- bare, distorted (100) surface of cubic TaN, surface Ta atom (bonded to 5 N, and to N of the adsorbate; 0.6 Å below the adsorbate-free surface's top heavy atom; one of 3 alike) beside reacted Sn(NMe2)4 (split into C6H18N3Sn (on Ta) and C2H6N (on Ta)), adsorption density 0.65 nm⁻²: PBEsol ΔSCF on r²SCAN+rVV10 geometries (remark: its lab check passed, but had no case like this; the thin slab distorts; the surface is metastable, as it has a lower form; the slab is probably too thin, so it may be 0.4 eV off; other products may be lower) tantalum 4f7/2 core-electron binding energy shift (ΔCEBE) from the same level in the substrate -0.07 eV
- tetragonal MoSi2 [I4/mmm], In in solid solution, Δμ_i ≤ 0 and vacancy E_f ≥ 0 as the only bounds on the rich limits, no limits from other compounds: r2SCAN (remark: this method missed its lab check; may not be converged with the cell's size; this route is in doubt) Mo-rich equilibrium activation enthalpy of diffusion via V_Si, with its most stable site as the zero of energy 2.35 eV, equilibrium E_a for Si-vacancy-assisted diffusion from the ground-state site, Si-rich 3.05 eV